thermal ALD of Mo on Mo(110) using bis(ethylbenzene)molybdenum followed by HCOOH, doses: 10 Pa for 2 s then 100 Pa for 10 s, with 5 s purges, PhEt: ethylbenzene by a mean-field microkinetic model on r²SCAN+rVV10//rev-vdW-DF2 (worse than guessing on published processes) (remark: this model missed its lab check; the model has no sink for the precursor's carbon, so any that stays limits growth; no sign that the precursor is stable; saturation is unsure, as dense layers rebuild the surface) -> high-temperature end of the ALD window for a scan from 50 to 400 °C 400 °C
thermal ALD of Pt on Pt(111) from Pt(MeCp)(CH3)3, then H2O2, doses: 10 Pa for 2 s then 100 Pa for 10 s, with 5 s purges by a mean-field microkinetic model on optB88-vdW//rev-vdW-DF2 (worse than guessing on published processes) (remark: this model missed its lab check; the model has no sink for the precursor's carbon, so any that stays limits growth; no sign that the precursor is stable; saturation is unsure, as dense layers rebuild the surface) -> high-temperature end of the ALD window for a scan from 50 to 400 °C 400 °C
thermal atomic layer deposition of Ni on Ni(111) using Ni(iPr-dad)2 followed by O2 and then H2, doses: 10 Pa for 2 s then 100 Pa for 10 s then 100 Pa for 10 s, with 5 s purges, iPr-dad: 1,4-diisopropyl-1,4-diazabutadiene by a mean-field microkinetic model on r²SCAN+rVV10//rev-vdW-DF2 (worse than guessing on published processes) (remark: this model missed its lab check; the model has no sink for the precursor's carbon, so any that stays limits growth; no sign that the precursor is stable) -> high-temperature end of the ALD window for a scan from 50 to 400 °C 400 °C
thermal ALD of Rh on Rh(100) from Rh(CH2CHCH2)3, then O3, then H2, doses: 10 Pa for 2 s then 100 Pa for 10 s then 100 Pa for 10 s, with 5 s purges by a mean-field microkinetic model on RPBE//rev-vdW-DF2 (worse than guessing on published processes) (remark: this model missed its lab check; the precursor already loosens a ligand as it lands; the model has no sink for the precursor's carbon, so any that stays limits growth; no sign that the precursor is stable; saturation is unsure, as dense layers rebuild the surface; near this end, the outcome rests on a by-product's vapour pressure, which is very unsure; near this end, etching may be this functional's error) -> high-temperature end of the ALD window for a scan from 50 to 400 °C 375 °C